Computed values

NiPt2Au9 (C2/m) by DFT-LDA (remark: doubtful: it includes the strain energy of another functional's geometry) => alloy formation enthalpy from the R-3m parent compounds PtAu3 and NiAu3 3.688 meV per atom